Simulation summary

We ran r2SCAN on the (001) surface of tetragonal Al₃CuNi₂ in P4/mmm (Al termination above Ni, Al and Ni and, on the other side, Cu termination above Al) and found that its mean specific surface energy is 1.80 J m-2 and its mean direction-averaged surface stress (tensile positive) is 2.8 N/m.
When the (001) surface of CaRu2GeC in Cmcm (ending in Ru over C and, on the other side, ending in CaGe over Ru) is calculated with r2SCAN, the mean specific surface energy is 1.64 J m-2 and the mean direction-averaged surface stress (tensile positive) is 1.3 N/m.
We ran r²SCAN+rVV10 on the (11̄1) surface of triclinic SnIn₅Sb₃Te in P1 (5 In termination above SnSb₃Te and, on the other side, SnSb₃Te termination above 5 In) and found that its mean specific surface energy is 0.66 J m-2 and its mean direction-averaged surface stress (tensile positive) is 0.3 N/m.
We ran r2SCAN on the (10-10) surface of BaAgZn in P-6m2 (ending in half a plane of Zn over Ba and, on the other side, ending in half a plane of Zn over Ag) and found that its mean specific surface energy is 0.70 J m-2 and its mean direction-averaged surface stress (tensile positive) is 0.1 N/m.
When the (100) surface of monoclinic Sn₂Cu₂Sr in C2/m (Sn termination above Cu and, on the other side, Sr termination above Sn) is calculated with r2SCAN, the mean specific surface energy is 0.80 J m-2 and the mean direction-averaged surface stress (tensile positive) is -0.4 N/m.
We ran r²SCAN+rVV10 on the (010) surface of orthorhombic CdCu₂GeTe₂Se₂ in Fmm2 (CdGeSe₂ termination above Te and, on the other side, Te termination above 2 Cu) and found that its mean specific surface energy is 0.53 J m-2 and its mean direction-averaged surface stress (tensile positive) is 1.0 N/m.
When the (010) surface of orthorhombic AgCu₇ in Pmmm (Cu₃Ag termination above 4 Cu and, on the other side, 4 Cu termination above Cu₃Ag) is calculated with r2SCAN, the mean specific surface energy is 1.62 J m-2 and the mean direction-averaged surface stress (tensile positive) is 1.9 N/m.
When the (152) surface of Mg2CdZn2Se5 in Imm2 (ending in Mg2CdZn2Se5 over Mg2CdZn2Se5) is calculated with r²SCAN+rVV10, the mean specific surface energy is 0.56 J m-2 and the mean direction-averaged surface stress (tensile positive) is 0.2 N/m.